Simulation summary

Task: estimate the r²SCAN result for Ba₈Zr₃Sb₄O₂₄(0001) [P3̄m1].
Answer: γ_surf 0.70 J m⁻²

Task: estimate the r²SCAN result for ScTi9N9 [P-1].
Answer: modulus of elasticity in shear 171 GPa and Young's modulus of elasticity 421 GPa

Task: estimate the r²SCAN result for Ti₄Ir₃(112) [I4/mmm].
Answer: γ_surf 2.12 J m⁻²

Q: What does PBEsol give for ZrTa₃N₄ [Pm3̄m] (wavelength: 633, thickness: 10)?
A: The smallest principal value of ħω_p is 10.15 eV, the middle principal plasma frequency normalised by the highest is 1, the optical reflectivity at a wavelength of 633 nm is 91 %, the localised surface plasmon Q factor (−ε_1/ε_2) for 633 nm light is 3.96, the CIELAB L* is 96 and the CIE a* is -2.

Task: estimate the r2SCAN+rVV10 result for ordered Hg₀.₇₅Zn₀.₂₅Se(001) [I4̄2m].
Answer: γ_surf 0.29 J m⁻²

Q: What does PBEsol give for the (111) surface of LaNiSi2 [Cmcm] (no spin)?
A: The WF is 3.84 eV.

Q: What does r2SCAN, of the electrons alone, at long wavelengths give for CdAlAsSe [R3m]?
A: The birefringence Δn is 0.072 and the refr. index is 2.730.

Q: What does r2SCAN+D4 give for Y2SeCl2 [R-3m]?
A: The volume per atom is 25.5 Å³/atom.

Task: estimate the r2SCAN, from the optical spectrum result for Ba4Sn2Bi5 [P2/m].
Answer: plasma frequency ω_p of the free electrons 3.47 eV

Task: estimate the r²SCAN result for Ru₂O₅ [C2/c].
Answer: maximum magnetic moment on an individual atom 0.96 Bohr magnetons, spontaneous magnetization 0.00 T, Fermi-level spin polarization magnitude 0.00 % and ferromagnetic stabilization energy relative to the lowest competing magnetic order -105 meV per magnetic atom

Task: estimate the r2SCANh, of the electrons alone, at long wavelengths result for Ca2Ti3O8 [C2/m].
Answer: birefringence Δn 0.294 and refr. index 2.050

Q: What does PBEsol give for LaMgCu [P6̄2m]?
A: The logarithmic average phonon frequency ω_log is 8.9 meV, the defect-free London length λ_L is 81 nm, the superconducting coherence length in the clean limit is 73 nm, the superconducting gap variation over the Fermi surface is 22 % and the product λ⟨ω²⟩ of EPC constant and mean square phonon frequency is 101 meV².